Simulation summary

S-covered ZrN(100) at a coverage of 19.1 S atoms/nm², starting from the clean surface, reaction H2S(g) → S(surface) + H2(g), 0.84 nm^2 surface supercell | rev-vdW-DF2//r²SCAN+rVV10 (remark: not checked against measurements; a rebuilt layer, which a real surface needn't reach; the slab may be too thin) | mean differential reaction energy over the range from zero to this coverage -0.49 eV
one-OH-one-H-per-dimer Ge(100)-(2×1) with all OH on the same side of the row, after 2.3 nm⁻² of the OH is displaced by Cl, reaction OH(surface) + 1/2 Cl2(g) → Cl(surface) + 1/2 O2(g) + 1/2 H2(g), 1.28 nm^2 surface supercell | RPBE//r²SCAN+rVV10 (remark: r2SCAN+rVV10 missed its lab check on metals) | mean differential reaction energy over the range from zero to this coverage 0.90 eV
initially bare Ru(10-10), after adsorbing 13.1 I per nm², reaction I(g) → I(surface), 0.92 nm² cell | r²SCAN+rVV10 (remark: this method missed its lab check; a rebuilt layer, which a real surface needn't reach; its electronic state is in doubt; r2SCAN+rVV10's magnetism here may be an artefact) | mean differential reaction energy over the range from zero to this coverage -2.41 eV
diamond(111), with one H on each top C atom, after replacing 13.7 H per nm² by Cl, reaction H(surface) + HCl(g) → Cl(surface) + H2(g), 0.88 nm^2 surface supercell | RPBE//r²SCAN+rVV10 (remark: r2SCAN+rVV10 missed its lab check on metals; this coverage is unstable against its neighbours, or a lower structure was missed) | mean differential reaction energy over the range from zero to this coverage 2.50 eV | mean reaction energy between 9.1 nm⁻² and this coverage 4.06 eV
initially bare Rh(100), after adsorbing 27.9 F per nm², reaction F(g) → F(surface), 1.15 nm² cell | r²SCAN+rVV10 (remark: this method missed its lab check; a rebuilt layer, which a real surface needn't reach; its electronic state is in doubt; r2SCAN+rVV10's magnetism here may be an artefact) | mean differential reaction energy over the range from zero to this coverage -3.32 eV
S adsorbed on clean Si(100)-p(2×2) with tilted dimers, 13.5 atoms/nm², reaction S(g) → S(surface), 1.18 nm^2 surface supercell | r²SCAN+rVV10 (remark: this method missed its lab check on metals; a rebuilt layer, which a real surface needn't reach) | mean differential reaction energy over the range from zero to this coverage -4.61 eV
Ir(111) surface carrying 7.9 adsorbed oxygen atoms per nm², with no termination before adsorption, reaction O(g) → O(surface), 0.76 nm^2 surface supercell | RPBE//r²SCAN+rVV10 (remark: r2SCAN+rVV10 missed its lab check) | mean differential reaction energy over the range from zero to this coverage -4.10 eV
S-exchanged, initially bare MgO(100) (11.4 O nm⁻² replaced), reaction O(surface) + 1/2 S2(g) → S(surface) + 1/2 O2(g), 1.41 nm^2 surface supercell | HSE06//r²SCAN+rVV10 (remark: not checked against measurements; a rebuilt layer, which a real surface needn't reach; the slab may be too thin) | mean differential reaction energy over the range from zero to this coverage 2.31 eV
Au(111) surface carrying 20.6 adsorbed oxygen atoms per nm², with no termination before adsorption, reaction O(g) → O(surface), 0.87 nm^2 surface supercell | rev-vdW-DF2//r²SCAN+rVV10 (remark: r2SCAN+rVV10 missed its lab check; a rebuilt layer, which a real surface needn't reach) | mean differential reaction energy over the range from zero to this coverage -3.25 eV
asymmetric-dimer Si0.5Ge0.5(100)-p(2×2) dosed from the pristine state to 16.3 adsorbed F per nm², reaction 1/2 F2(g) → F(surface), 1.23 nm^2 surface supercell | RPBE//r²SCAN+rVV10 (remark: r2SCAN+rVV10 missed its lab check on metals; a rebuilt layer, which a real surface needn't reach; one random arrangement of the alloy) | mean reaction energy between 13.1 nm⁻² and this coverage -3.35 eV
initially bare anatase TiO2(001), after replacing 7.0 O per nm² by 2 Cl each, reaction O(surface) + Cl2(g) → 2 Cl(surface) + 1/2 O2(g), 1.28 nm² cell | HSE06//r²SCAN+rVV10 (remark: not checked against measurements; a rebuilt layer, which a real surface needn't reach; the starting surface has a lower form) | mean differential reaction energy over the range from zero to this coverage -0.12 eV
initially bare GaAs(110), after adsorbing 3.0 F per nm², reaction 1/2 F2(g) → F(surface), 1.35 nm² cell | r²SCAN+rVV10 (remark: this method missed its lab check on metals; a rebuilt layer, which a real surface needn't reach) | mean differential reaction energy over the range from zero to this coverage -3.64 eV | mean reaction energy between 1.5 nm⁻² and this coverage -4.03 eV
rearranged form of hydroxylated tetragonal SrTiO3(001), SrO-ended, with OH that bridge two Sr and lattice OH, after adsorbing 0.8 HCl per nm², reaction HCl(g) → HCl(surface, split or whole), 1.21 nm² cell | RPA@PBEsol//r²SCAN+rVV10 (remark: not checked against measurements; a rebuilt layer, which a real surface needn't reach) | mean differential reaction energy over the range from zero to this coverage -1.95 eV
fluorinated monoclinic HfO2(001), with 7.6 bridging F per nm², after replacing 3.8 O per nm² by 2 F each, reaction O(surface) + 2 HF(g) → 2 F(surface) + H2O(g), 1.05 nm² cell | r²SCAN+rVV10 (remark: not checked against measurements; the starting surface has a lower form) | mean differential reaction energy over the range from zero to this coverage -1.86 eV | mean reaction energy between 2.8 nm⁻² and this coverage -1.73 eV
GaN(10-10) whose top Ga and N atoms carry one OH and one H respectively, after F has displaced 1.0 OH per nm², reaction OH(surface) + 1/2 F2(g) → F(surface) + 1/2 O2(g) + 1/2 H2(g), 0.99 nm^2 surface supercell | RPBE//r²SCAN+rVV10 (remark: not checked against measurements) | mean differential reaction energy over the range from zero to this coverage -0.65 eV
initially bare NbN(100), after replacing 2.6 N per nm² by O, reaction N(surface) + H2O(g) + 1/2 H2(g) → O(surface) + NH3(g), 0.78 nm² cell | RPBE//r²SCAN+rVV10 (remark: not checked against measurements; a rebuilt layer, which a real surface needn't reach) | mean differential reaction energy over the range from zero to this coverage -0.42 eV | mean reaction energy between 1.3 nm⁻² and this coverage -0.28 eV
β-Si3N4(10-10) with 4.5 NH2 and 4.5 NH per nm², in which Cl has replaced 4.5 NH2 per nm², reaction NH2(surface) + HCl(g) → Cl(surface) + NH3(g), 1.32 nm^2 surface supercell | r²SCAN+rVV10 (remark: not checked against measurements) | mean differential reaction energy over the range from zero to this coverage -0.19 eV | mean reaction energy between 3.0 nm⁻² and this coverage -0.10 eV
Ag(111) surface carrying 3.5 adsorbed sulfur atoms per nm², with no termination before adsorption, reaction 1/2 S2(g) → S(surface), 0.86 nm^2 surface supercell | r²SCAN+rVV10 (remark: this method missed its lab check) | mean differential reaction energy over the range from zero to this coverage -1.43 eV | mean reaction energy between 1.2 nm⁻² and this coverage -1.39 eV
Co(0001) surface carrying 4.8 adsorbed hydrogen atoms per nm², with no termination before adsorption, reaction 1/2 H2(g) → H(surface), 0.63 nm^2 surface supercell | rev-vdW-DF2//r²SCAN+rVV10 (remark: r2SCAN+rVV10 missed its lab check) | mean differential reaction energy over the range from zero to this coverage -0.52 eV | mean reaction energy between 1.6 nm⁻² and this coverage -0.52 eV
N-covered InP(110) at a coverage of 4.1 N atoms/nm², starting from the clean surface, reaction 1/2 N2(g) → N(surface), 1.47 nm^2 surface supercell | RPBE//r²SCAN+rVV10 (remark: r2SCAN+rVV10 missed its lab check on metals; a rebuilt layer, which a real surface needn't reach) | mean differential reaction energy over the range from zero to this coverage 0.52 eV | mean reaction energy between 2.7 nm⁻² and this coverage 0.62 eV
rearranged form of bare C54-TiSi2(001), after adsorbing 11.5 F per nm², reaction 1/2 F2(g) → F(surface), 1.57 nm² cell | rev-vdW-DF2//r²SCAN+rVV10 (remark: not checked against measurements; a rebuilt layer, which a real surface needn't reach) | mean differential reaction energy over the range from zero to this coverage -4.16 eV | mean reaction energy between 7.7 nm⁻² and this coverage -4.05 eV
initially bare α-Al2O3(0001), after replacing 5.1 O per nm² by S, reaction O(surface) + 1/2 S2(g) → S(surface) + 1/2 O2(g), 1.37 nm^2 surface supercell | RPBE//r²SCAN+rVV10 (remark: not checked against measurements; a rebuilt layer, which a real surface needn't reach) | mean differential reaction energy over the range from zero to this coverage 1.92 eV
Cl-covered AlN(10-10) at a coverage of 13.0 Cl atoms/nm², starting from the clean surface, reaction Cl(g) → Cl(surface), 0.93 nm^2 surface supercell | r²SCAN+rVV10 (remark: not checked against measurements; a rebuilt layer, which a real surface needn't reach) | mean differential reaction energy over the range from zero to this coverage -2.73 eV
4H-SiC(000-1)–H (one H per topmost C) after Cl substitution at 6.1 sites per nm², reaction H(surface) + 1/2 Cl2(g) → Cl(surface) + 1/2 H2(g), 0.98 nm^2 surface supercell | r²SCAN+rVV10 (remark: this method missed its lab check on metals; on the hexagonally stacked one of this polytype's two terraces) | mean differential reaction energy over the range from zero to this coverage -0.02 eV
initially bare rutile SnO2(110), after adsorbing 4.7 H per nm², reaction 1/2 H2(g) → H(surface), 1.29 nm² cell | rev-vdW-DF2//r²SCAN+rVV10 (remark: not checked against measurements; a rebuilt layer, which a real surface needn't reach; electrons probably enter the slab's conduction band, so it's sensitive to the cell and method; sensitive to the slab's thickness) | mean differential reaction energy over the range from zero to this coverage -0.90 eV | mean reaction energy between 3.1 nm⁻² and this coverage -0.51 eV